Computed values

TiRu2Ni3Al4 [#99], (110)-oriented surface, 8.4-Å-thick slab by BLYP (remark: doubtful) => density of states within about 0.2 eV of the Fermi level 0.611 states/eV per atom
Mn6Fe3CoNi2 [Cm] by HSE => density of states within about 0.4 eV of the Fermi level 0.366 states/eV per atom, spin polarisation near the Fermi level -43.17 %, largest spin moment on one atom 3.626 μB
r-TiAl2, substitutional Zr on the Ti site (Zr_Ti), on 1 of 8 sublattice sites by DFT-LDA (remark: doubtful: it includes the strain energy of another functional's geometry) => substitution energy -0.10 eV
Y2Sc3InN6 [#10], substitutional C on the N site (C_N) (next to 4 Sc and 2 Y), on 1 of 12 sublattice sites by HSE (remark: doubtful: it includes the strain energy of another functional's geometry) => substitution energy 4.28 eV
Ba8AuIn2 [C2/m], (001) surface, 7.6 Å film by r²SCAN => mean distance to the nearest neighbour 3.352 Å, distance between the film's outermost nuclei 6.065 Å, shortest distance between two atoms 3.095 Å
HfZr3VN5 [#107], (110)-oriented surface, 4.5-Å-thick slab by HSE (remark: not the ground state; doubtful: it includes the strain energy of another functional's geometry) => surface energy 1.61 J/m2
SrAgTeF [#129], (100)-oriented surface, 6.4-Å-thick slab by HSE => calculated smallest direct gap 1.165 eV
Mg3Y2Au2 [#65] by HISS+SOC => calculated band gap 0.00 eV
ordered Hg0.5Zn0.5Te [#1], substitutional Bi on the Zn site (Bi_Zn) (site 1 of 3), on 1 of 6 sublattice sites by PET-OMAD-S+D3(BJ) (machine-learned potential) => substitution energy 1.03 eV
Ti2Mo3 [#166], (11-20)-oriented surface, 8.8-Å-thick slab by GGA-PBEsol => density of states within about 0.2 eV of the Fermi level 1.002 states/eV per atom
CoCu4Al5 [#12] by MACE-MPA-0 (machine-learned potential) => volume 13.7 Å³/atom
PdNi4Cu4 [#139] by MS-B86bl => density of states within about 0.2 eV of the Fermi level 0.690 states/eV per atom, spin polarisation near the Fermi level -47.48 %, largest spin moment on one atom 0.525 μB
Ge6C [#160], neutral Ge vacancy (V_Ge) (site 8 of 12), 42-atom cell, C-rich growth conditions by SevenNet-l3i5 (machine-learned potential) => defect formation energy 0.89 eV
Ba3IrC3N3 [#176], (0001)-oriented surface, 5.7-Å-thick slab by HSE => ionization energy 2.11 eV
Hf2Ru [#123], (110)-oriented surface, 9.1-Å-thick slab by r2SCAN+rVV10 (remark: doubtful: it includes the strain energy of another functional's geometry) => surface energy 2.29 J/m2
CaZnPH [#166], (11-20)-oriented surface, 9.9-Å-thick slab by DFT-LDA => electron affinity 2.90 eV